First-principles data

compound  space group  system  method  result
Ta2TiMo9  Immm, orthorhombic  -  r2SCAN  density 11.06 g/cm3; ⟨dNN⟩ 2.738 Å; a-axis lattice constant 4.484 Å; length of lattice vector b 6.339 Å; lattice parameter c 13.46 Å; average nearest-neighbor distance around Ta (CN = 8) 2.749 Å
Si5C3  Amm2, orthorhombic  at a pressure of 12 GPa  r2SCAN  mean atomic volume 11.4 Å³ per atom
Ag2In2SeS3  C2  +1.5% biaxial strain in the (001) plane, other dimensions held  LDA  energy difference ΔE with respect to the unstrained lattice 4.623 meV atom⁻¹; mean biaxial stress (tension positive) 1.985 GPa
NaBiHf2O6  Imm2, orthorhombic  -  MACE-MPA-0 (machine-learned potential)  lowest optical-branch frequency at the BZ center (negative for an imaginary mode) -30.66 cm^-1